DFT results

With r2SCAN+rVV10, we obtain for Y2BiTe (space group P63/mmc, hexagonal) a density of 7.02 g/cm³, an energy above competing phases of 10 meV/atom, a cohesive energy of 4.79 eV/atom and a states at Fermi level of 0.52 per eV per atom.